Calculated properties

LiOsF6 [R-3] by r²SCAN → second-order elastic constant C$_{15}$ -0.1 GPa
C$_{14}$H$_{16}$N$_{2}$O$_{6}$Zn [No. 2] by r2SCAN+rVV10 → Zn quadrupolar coupling constant C$_{Q}$ (absolute value) 13.0 MHz, highest-frequency Zn NQR line 3.76 MHz
Ni-Pt-Au compound NiPt$_{2}$Au [No. 123] by r²SCAN → plasma frequency ω$_{p}$ 6.71 eV, rms Fermi velocity ⟨v_F²⟩^(1/2) 6.56 ×10⁵ m/s, figure of merit ρ$_{0λ}$ 8.27 ×10⁻¹⁶ Ω m², smallest principal plasma frequency 6.17 eV, maximum Drude plasma frequency 6.97 eV, best-axis ρλ 7.47 ×10⁻¹⁶ Ω m²
Ti$_{6}$SiN$_{4}$ [No. 63] by HSE → calculated bandgap 0.00 eV
ordered Sr$_{0.5}$Ca$_{0.5}$Au [No. 123] by r²SCAN → mean atoms-in-molecules (AIM) charge on Sr 1.34 e, mean atoms-in-molecules (AIM) charge on Ca 1.39 e, mean atoms-in-molecules (AIM) charge on Au -1.37 e
TiNiH3 [Cmcm] by r²SCAN → ⟨ε$_{2}$^inter⟩ (800–2500 nm) 24
barium strontium copper oxide (BaSrCuO$_{3}$) [No. 12] by r2SCAN+U → Cu–O nearest-neighbor distance 1.95 Å, Sr–O nearest-neighbor distance 2.53 Å, Ba–O nearest-neighbor distance 2.63 Å
titanium niobium germanide (Ti$_{3}$Nb$_{3}$Ge$_{2}$) [No. 155] by r²SCAN → atomic volume 16.5 Å3/atom
Sc4PN2 [Cmcm] by r²SCAN → Sc–N nearest-neighbor distance 2.16 Å, Sc–P nearest-neighbor distance 2.57 Å
strontium palladium gold arsenide (Sr$_{2}$Pd$_{4}$AuAs$_{3}$) [No. 115] by r²SCAN → ΔE$_{f}$ -0.75 eV atom⁻¹
Na$_{3}$GdMn$_{3}$O$_{3}$(AsO$_{4}$)$_{3}$ [No. 176] by r2SCAN+U → valence band edge splitting ΔE$_{v}$ between spin channels 1.43 eV, conduction band edge splitting ΔE$_{c}$ between spin channels 1.39 eV
C14H13N3O3S [P21] by r2SCAN+rVV10 → hole effective mass along the b axis 4.6 mₑ, valence-band hole effective mass at an angle of 2° to a 31 mₑ
C7H8O2S2 [P21/c] by r2SCAN + SOC → electronic band gap at the r2SCAN+SOC level 2.71 eV
Y-Cu-In compound YCu$_{2}$In [No. 51] by r²SCAN → average atomic basin volume of yttrium from Bader analysis 16.6 Å^3, average atomic basin volume of copper from Bader analysis 15.2 Å^3, average atomic basin volume of indium from Bader analysis 27.5 Å^3
Ag2CoV2S6 [C2/m] by r2SCAN shifted to the HSE06 gap → calculated onset energy in excess of the band gap E$_{g}$ 0.07 eV, E$_{onset}$ (direct absorption, α = 10/μm) 1.67 eV, direct-transition absorption coefficient α(589 nm) 14 per μm, maximum theoretical PV efficiency for a 0.5-micrometer-thick absorber (direct absorption only) 31.4 %
Hf-Ir-Ga compound HfIr$_{6}$Ga$_{5}$ [No. 71] by r²SCAN → interband contribution to ε$_{2}$ at 3 eV 15, interband contribution to ε$_{2}$ at 5 eV 10